ecandrewsite (ZnTiO3), (0001)-oriented surface, 18.4 Å film | HSEsol | calculated energy band gap: 4.80 eV [experiment: bulk ZnTiO3 (R-3): band gap = 3.1 eV]